{"formula": "Ta2VMn3", "sg": "P4/mmm", "xc": "r²SCAN", "formation enthalpy [eV per atom]": -0.1}
{"formula": "LiFeV(PO4)2(OH)2", "sg": "P1", "xc": "r²SCAN+U shifted to the HSE06 gap", "refractive index n for 589 nm light polarised at 18° to the c axis": 1.85, "n (λ = 589 nm, E at 18° to a)": 1.86, "refractive index at 589 nm in a direction 39° from the b axis": 1.99}
{"formula": "RbYbHfF7", "sg": "Cmcm", "xc": "r²SCAN", "V/N [A^3/atom]": 17}
{"formula": "Li3Al3SiO8", "sg": "R-3m", "xc": "HSE", "theoretical band gap [eV]": 8.2}
{"formula": "Sc2CuAl", "sg": "Fm-3m, no. 225", "xc": "r²SCAN", "shortest Sc–Al bond length [Å]": 2.88, "shortest Sc–Cu bond length [Å]": 2.88}
{"formula": "KFeInH6", "sg": "P312, no. 149", "xc": "r²SCAN", "shortest Fe–H bond length [Å]": 1.57, "shortest In–H bond length [Å]": 2.06, "shortest K–H bond length [Å]": 2.52}
{"formula": "CsCdIn2Cl5", "sg": "I4/mcm, no. 140", "xc": "r²SCAN+rVV10", "theoretical band gap [eV]": 2.2}
{"formula": "Ba2Co2AlF11", "sg": "P32", "xc": "r²SCAN+U", "number of electrons in occupied 5p states per Ba atom": 6.0, "occupied Ba 5p band center relative to the valence band maximum [eV]": -10.56, "number of electrons in occupied 3d states per Co atom": 7.1, "occupied Co 3d band center relative to the valence band maximum [eV]": -2.29, "number of electrons in occupied 3p states per Al atom": 0.5, "occupied Al 3p band center relative to the valence band maximum [eV]": -5.39}
{"formula": "CuIn2Se4", "sg": "I-4, no. 82", "xc": "r²SCAN+rVV10", "reflectivity at 450 nm [%]": 29, "reflectivity at 550 nm [%]": 20, "reflectivity at 633 nm [%]": 16, "reflectivity at 650 nm [%]": 16}
{"formula": "YbNiB4", "sg": "Pbam, no. 55", "xc": "r²SCAN", "resistivity–mean free path product along the worst axis [×10⁻¹⁶ Ω m²]": 44.5}
{"formula": "RbGdTe4", "sg": "P4/nbm, no. 125", "xc": "r²SCAN+rVV10 shifted to the HSE06 gap", "RI (long-wavelength limit)": 3.04, "optical dielectric constant": 9.23, "refractive index n (λ = 589 nm)": 3.92, "long-wavelength refractive-index anisotropy": 0.901, "birefringence value (Δn) at λ = 589 nm": 1.935, "direct absorption onset at α = 1 μm⁻¹ [eV]": 1.73}
{"formula": "Ca2Pd3Ag", "sg": "P63/mmc, no. 194", "xc": "r²SCAN", "resistivity–mean free path product along the worst axis [×10⁻¹⁶ Ω m²]": 21.4}